First-principles data

## methylated amorphous SiO2 (a model of SiOCH), with 2.8 Si-CH3 and 1.4 OH per nm², reaction O-H* + AlCl3 → O-AlCl2* + HCl, 1.45 nm² cell, gas at 10 Pa
transition-state theory on HSE06-D3(BJ)//r2SCAN+rVV10 results
remark: not checked against measurements; one patch of a glass that a learned potential made; the slab may have a lower form
Arrhenius activation energy of desorption of the gaseous product (250 °C): 0.45 eV
log10 of the rate constant of desorption of the gaseous product in s⁻¹ (250 °C): 11.3

## monoclinic ZrO2(-111), hydroxylated (4.5 bridging OH per nm²), reaction O-H* + HfCp(OMe)3 → O-Hf(OMe)3* + CpH (HfCp(OMe)3 = (cyclopentadienyl)trimethoxohafnium), at a gas pressure of 10 Pa, in a 1.33 nm² simulation cell
transition-state theory on rev-vdW-DF2//r2SCAN+rVV10 results
remark: not checked against measurements
Arrhenius activation energy of desorption of the gaseous product (250 °C): 0.49 eV
log10 of the rate constant of desorption of the gaseous product in s⁻¹ (250 °C): 11.2

## amorphous Al2O3 with 7.2 OH/nm², reaction C4H4N* + H2 → pyrrole + H* at a full inhibitor layer of pyrrole (bound by pyrrole + OH* → C4H4N* + H2O; 2.7 per nm²), at a gas pressure of 10 Pa, in a 1.11 nm² simulation cell
transition-state theory on HSE06-D3(BJ)//r2SCAN+rVV10 results
remark: r2SCAN+rVV10 missed its lab check on layers' densities and losses; one patch of a glass that a learned potential made; the slab has a lower form
Arrhenius activation energy of desorption of the gaseous product (250 °C): 0.64 eV
log10 of the rate constant of desorption of the gaseous product in s⁻¹ (250 °C): 10.0

## amorphous HfO2 with 6.7 OH/nm², reaction [C4H4N]* + HfCl4 → Cl* + [C4H4N]HfCl3 at a full inhibitor layer of pyrrole (bound by pyrrole + OH* → C4H4N* + H2O; 3.3 per nm²), at a gas pressure of 10 Pa, in a 1.19 nm² simulation cell
transition-state theory on r2SCAN+rVV10 results
remark: not checked against measurements; in the adsorbed product the ligand only bridges to the surface; one patch of a glass that a learned potential made; other bonds change too; with estimated vibrations
Arrhenius activation energy of desorption of the gaseous product (250 °C): 0.83 eV
log10 of the prefactor of desorption of the gaseous product in s⁻¹ (250 °C): 19.3
log10 of the rate constant of desorption of the gaseous product in s⁻¹ (250 °C): 11.3

## β-Si3N4(0001) with 6.0 OH and 6.0 NH per nm², reaction O-H* + Ru(acac)2(CO)2 → O-Ru(acac)(CO)2* + Hacac (Ru(acac)2(CO)2 = bis(acetylacetonato)dicarbonylruthenium), 1.50 nm² cell, gas at 10 Pa
transition-state theory on HSE06-D3(BJ)//r2SCAN+rVV10 results
remark: not checked against measurements; the slab has a lower form
Arrhenius activation energy of desorption of the gaseous product (250 °C): 0.69 eV
log10 of the rate constant of desorption of the gaseous product in s⁻¹ (250 °C): 12.8

## Cu2O(100) with 5.6 bridging OH per 100 Å² (model for the native oxide on copper), reaction Ru(cymene)(chd) → Ru(cymene)* + chd (with one of the surface's OH pulled off it and onto the Ru in the product's settled form; Ru(cymene)(chd) = (1,3-cyclohexadiene)(p-cymene)ruthenium), at a gas pressure of 10 Pa, in a 1.43 nm² simulation cell
transition-state theory on HSE06-D3(BJ)//r2SCAN+rVV10 results
remark: not checked against measurements; its electronic state is in doubt; with estimated vibrations
Arrhenius activation energy of desorption of the gaseous product (250 °C): 0.83 eV
log10 of the rate constant of desorption of the gaseous product in s⁻¹ (250 °C): 8.0

## Si0.5Ge0.5(100), with OH on each dimer's Si and H on its Ge, on alternate sides of the row, reaction OH* + BuSH → SBu* + H2O (BuSH = butanethiol), 1.22 nm² cell, gas at 10 Pa
transition-state theory on r2SCAN+rVV10 results
remark: not checked against measurements; one random arrangement of the alloy; with estimated vibrations
Arrhenius activation energy of desorption of the gaseous product (250 °C): 0.42 eV
log10 of the prefactor of desorption of the gaseous product in s⁻¹ (250 °C): 16.5
log10 of the rate constant of desorption of the gaseous product in s⁻¹ (250 °C): 12.4

## amorphous Ta2O5 with 4.7 OH/nm², reaction O-H* + SiMe2(NMe2)2 → O-SiMe2(NMe2)* + HNMe2 (SiMe2(NMe2)2 = bis(dimethylamino)dimethylsilane), at a gas pressure of 10 Pa, in a 1.27 nm² simulation cell
transition-state theory on ωB97M-V//r2SCAN+rVV10 results
remark: not checked against measurements; one patch of a glass that a learned potential made; the slab has a lower form; with estimated vibrations
Arrhenius activation energy of desorption of the gaseous product (250 °C): 0.64 eV
log10 of the rate constant of desorption of the gaseous product in s⁻¹ (250 °C): 8.9